With r²SCAN+rVV10, we obtain for amorphous Sb8Te82Se10 (remark: a learned potential made the glass; this method failed its lab check; its conductivities tend to be low) a harmonic (Allen-Feldman) thermal conductivity at 100 K of 0.142 W m⁻¹ K⁻¹, a harmonic (Allen-Feldman) thermal conductivity at 150 K of 0.147 W m⁻¹ K⁻¹, a harmonic (Allen-Feldman) thermal conductivity at 200 K of 0.149 W m⁻¹ K⁻¹, a harmonic (Allen-Feldman) thermal conductivity at 250 K of 0.150 W m⁻¹ K⁻¹, a harmonic (Allen-Feldman) thermal conductivity at 400 K of 0.150 W m⁻¹ K⁻¹ and a harmonic (Allen-Feldman) thermal conductivity at 500 K of 0.151 W m⁻¹ K⁻¹.
Calculations on amorphous 61.3In2O3–38.7ZnO (mol%) with r²SCAN+rVV10 (remark: a learned potential made the glass; this method failed its lab check; its conductivities tend to be low) yield a harmonic (Allen-Feldman) thermal conductivity at 100 K of 0.458 W m⁻¹ K⁻¹, a harmonic (Allen-Feldman) thermal conductivity at 150 K of 0.598 W m⁻¹ K⁻¹, a harmonic (Allen-Feldman) thermal conductivity at 200 K of 0.693 W m⁻¹ K⁻¹, a harmonic (Allen-Feldman) thermal conductivity at 250 K of 0.757 W m⁻¹ K⁻¹, a harmonic (Allen-Feldman) thermal conductivity at 400 K of 0.851 W m⁻¹ K⁻¹ and a harmonic (Allen-Feldman) thermal conductivity at 500 K of 0.878 W m⁻¹ K⁻¹.
Calculations on amorphous Ge23Se53S24 with r²SCAN+rVV10 (remark: a learned potential made the glass; this method failed its lab check; its conductivities tend to be low) yield a harmonic (Allen-Feldman) thermal conductivity at 600 K of 0.133 W m⁻¹ K⁻¹.
With r²SCAN+rVV10, we obtain for amorphous 46.1SnO2–21.2In2O3–32.7SiO2 (mol%) (remark: a learned potential made the glass; this method failed its lab check; its conductivities tend to be low) a harmonic (Allen-Feldman) thermal conductivity at 600 K of 0.761 W m⁻¹ K⁻¹.
Calculations on amorphous Si72H23N5 (2.195 g/cc) with r²SCAN+rVV10 (remark: a learned potential made the glass; this method failed its lab check; its conductivities tend to be low) yield a harmonic (Allen-Feldman) thermal conductivity at 100 K of 0.361 W m⁻¹ K⁻¹, a harmonic (Allen-Feldman) thermal conductivity at 150 K of 0.466 W m⁻¹ K⁻¹, a harmonic (Allen-Feldman) thermal conductivity at 200 K of 0.528 W m⁻¹ K⁻¹, a harmonic (Allen-Feldman) thermal conductivity at 250 K of 0.566 W m⁻¹ K⁻¹, a harmonic (Allen-Feldman) thermal conductivity at 400 K of 0.619 W m⁻¹ K⁻¹ and a harmonic (Allen-Feldman) thermal conductivity at 500 K of 0.633 W m⁻¹ K⁻¹.
Calculations on amorphous Ge34As21Se45 with r²SCAN+rVV10 (remark: a learned potential made the glass; this method failed its lab check; its conductivities tend to be low) yield a harmonic (Allen-Feldman) thermal conductivity at 600 K of 0.172 W m⁻¹ K⁻¹.
With r²SCAN+rVV10, we obtain for amorphous 31Ga2O3–24In2O3–45HfO2 (mol%) (remark: a learned potential made the glass; this method failed its lab check; its conductivities tend to be low) a harmonic (Allen-Feldman) thermal conductivity at 600 K of 0.904 W m⁻¹ K⁻¹.
With r²SCAN+rVV10, we obtain for amorphous Hf0.7Al0.3O0.74N0.74 (remark: a learned potential made the glass; this method failed its lab check; its conductivities tend to be low) a harmonic (Allen-Feldman) thermal conductivity at 100 K of 0.351 W m⁻¹ K⁻¹, a harmonic (Allen-Feldman) thermal conductivity at 150 K of 0.495 W m⁻¹ K⁻¹, a harmonic (Allen-Feldman) thermal conductivity at 200 K of 0.613 W m⁻¹ K⁻¹, a harmonic (Allen-Feldman) thermal conductivity at 250 K of 0.704 W m⁻¹ K⁻¹, a harmonic (Allen-Feldman) thermal conductivity at 400 K of 0.860 W m⁻¹ K⁻¹ and a harmonic (Allen-Feldman) thermal conductivity at 500 K of 0.911 W m⁻¹ K⁻¹.
With r²SCAN+rVV10, we obtain for amorphous 46.9SnO2–38.9ZnO–14.3Ga2O3 (mol%) (remark: a learned potential made the glass; this method failed its lab check; its conductivities tend to be low) a harmonic (Allen-Feldman) thermal conductivity at 600 K of 0.944 W m⁻¹ K⁻¹.
With r²SCAN+rVV10, we obtain for amorphous Ti57Nb43 oxide (remark: a learned potential made the glass; this method failed its lab check; its conductivities tend to be low) a harmonic (Allen-Feldman) thermal conductivity at 100 K of 0.465 W m⁻¹ K⁻¹, a harmonic (Allen-Feldman) thermal conductivity at 150 K of 0.656 W m⁻¹ K⁻¹, a harmonic (Allen-Feldman) thermal conductivity at 200 K of 0.792 W m⁻¹ K⁻¹, a harmonic (Allen-Feldman) thermal conductivity at 250 K of 0.890 W m⁻¹ K⁻¹, a harmonic (Allen-Feldman) thermal conductivity at 400 K of 1.05 W m⁻¹ K⁻¹ and a harmonic (Allen-Feldman) thermal conductivity at 500 K of 1.10 W m⁻¹ K⁻¹.
Calculations on amorphous Al0.51Mg0.29Y0.2O1.143N0.141 with r²SCAN+rVV10 (remark: a learned potential made the glass; this method failed its lab check; its conductivities tend to be low) yield a harmonic (Allen-Feldman) thermal conductivity at 600 K of 1.39 W m⁻¹ K⁻¹.
Calculations on amorphous Si0.67Zr0.17Al0.09Ca0.07O1.191N0.463 with r²SCAN+rVV10 (remark: a learned potential made the glass; this method failed its lab check; its conductivities tend to be low) yield a harmonic (Allen-Feldman) thermal conductivity at 600 K of 1.09 W m⁻¹ K⁻¹.
With r²SCAN+rVV10, we obtain for amorphous Sb50As17Se33 (remark: a learned potential made the glass; this method failed its lab check; its conductivities tend to be low) a harmonic (Allen-Feldman) thermal conductivity at 600 K of 0.182 W m⁻¹ K⁻¹.
With r²SCAN+rVV10, we obtain for amorphous Si7Ge5Te61Se27 (remark: a learned potential made the glass; this method failed its lab check; its conductivities tend to be low) a harmonic (Allen-Feldman) thermal conductivity at 600 K of 0.125 W m⁻¹ K⁻¹.
Calculations on amorphous Si67H33 (1.836 g/cc) with r²SCAN+rVV10 (remark: a learned potential made the glass; the alloy has partly unmixed; this method failed its lab check; its conductivities tend to be low) yield a harmonic (Allen-Feldman) thermal conductivity at 600 K of 0.510 W m⁻¹ K⁻¹.
Calculations on amorphous 90.1TiO2–9.9Al2O3 (mol%) with r²SCAN+rVV10 (remark: a learned potential made the glass; this method failed its lab check; its conductivities tend to be low) yield a harmonic (Allen-Feldman) thermal conductivity at 100 K of 0.527 W m⁻¹ K⁻¹, a harmonic (Allen-Feldman) thermal conductivity at 150 K of 0.794 W m⁻¹ K⁻¹, a harmonic (Allen-Feldman) thermal conductivity at 200 K of 0.991 W m⁻¹ K⁻¹, a harmonic (Allen-Feldman) thermal conductivity at 250 K of 1.13 W m⁻¹ K⁻¹, a harmonic (Allen-Feldman) thermal conductivity at 400 K of 1.36 W m⁻¹ K⁻¹ and a harmonic (Allen-Feldman) thermal conductivity at 500 K of 1.44 W m⁻¹ K⁻¹.
With r²SCAN+rVV10, we obtain for amorphous As25Te57Se18 (remark: a learned potential made the glass; this method failed its lab check; its conductivities tend to be low) a harmonic (Allen-Feldman) thermal conductivity at 600 K of 0.132 W m⁻¹ K⁻¹.
Calculations on amorphous 28.2La2O3–35.9HfO2–35.9SrO (mol%) with r²SCAN+rVV10 (remark: a learned potential made the glass; this method failed its lab check; its conductivities tend to be low) yield a harmonic (Allen-Feldman) thermal conductivity at 600 K of 0.777 W m⁻¹ K⁻¹.
With r²SCAN+rVV10, we obtain for amorphous 48.6ZnO–35.8SnO2–12.7Ga2O3–2.9In2O3 (mol%) (remark: a learned potential made the glass; this method failed its lab check; its conductivities tend to be low) a harmonic (Allen-Feldman) thermal conductivity at 600 K of 0.936 W m⁻¹ K⁻¹.
With r²SCAN+rVV10, we obtain for amorphous Zr48Al31Hf21 oxynitride with 29% N (remark: a learned potential made the glass; this method failed its lab check; its conductivities tend to be low) a harmonic (Allen-Feldman) thermal conductivity at 600 K of 1.14 W m⁻¹ K⁻¹.
With r²SCAN+rVV10, we obtain for amorphous Ge27As22Se51 (remark: a learned potential made the glass; this method failed its lab check; its conductivities tend to be low) a harmonic (Allen-Feldman) thermal conductivity at 100 K of 0.146 W m⁻¹ K⁻¹, a harmonic (Allen-Feldman) thermal conductivity at 150 K of 0.157 W m⁻¹ K⁻¹, a harmonic (Allen-Feldman) thermal conductivity at 200 K of 0.161 W m⁻¹ K⁻¹, a harmonic (Allen-Feldman) thermal conductivity at 250 K of 0.164 W m⁻¹ K⁻¹, a harmonic (Allen-Feldman) thermal conductivity at 400 K of 0.167 W m⁻¹ K⁻¹ and a harmonic (Allen-Feldman) thermal conductivity at 500 K of 0.168 W m⁻¹ K⁻¹.
With r²SCAN+rVV10, we obtain for amorphous 41.8Al2O3–58.2ZrO2 (mol%) (remark: a learned potential made the glass; this method failed its lab check; its conductivities tend to be low) a harmonic (Allen-Feldman) thermal conductivity at 600 K of 1.40 W m⁻¹ K⁻¹.
Calculations on amorphous 60.5SiO2–16.3Al2O3–23.3GeO2 (mol%) with r²SCAN+rVV10 (remark: a learned potential made the glass; this method failed its lab check; its conductivities tend to be low) yield a harmonic (Allen-Feldman) thermal conductivity at 100 K of 0.419 W m⁻¹ K⁻¹, a harmonic (Allen-Feldman) thermal conductivity at 150 K of 0.569 W m⁻¹ K⁻¹, a harmonic (Allen-Feldman) thermal conductivity at 200 K of 0.670 W m⁻¹ K⁻¹, a harmonic (Allen-Feldman) thermal conductivity at 250 K of 0.742 W m⁻¹ K⁻¹, a harmonic (Allen-Feldman) thermal conductivity at 400 K of 0.867 W m⁻¹ K⁻¹ and a harmonic (Allen-Feldman) thermal conductivity at 500 K of 0.912 W m⁻¹ K⁻¹.
Calculations on amorphous 48.4HfO2–41.8ZrO2–9.9Y2O3 (mol%) with r²SCAN+rVV10 (remark: a learned potential made the glass; this method failed its lab check; its conductivities tend to be low) yield a harmonic (Allen-Feldman) thermal conductivity at 100 K of 0.437 W m⁻¹ K⁻¹, a harmonic (Allen-Feldman) thermal conductivity at 150 K of 0.618 W m⁻¹ K⁻¹, a harmonic (Allen-Feldman) thermal conductivity at 200 K of 0.749 W m⁻¹ K⁻¹, a harmonic (Allen-Feldman) thermal conductivity at 250 K of 0.841 W m⁻¹ K⁻¹, a harmonic (Allen-Feldman) thermal conductivity at 400 K of 0.984 W m⁻¹ K⁻¹ and a harmonic (Allen-Feldman) thermal conductivity at 500 K of 1.03 W m⁻¹ K⁻¹.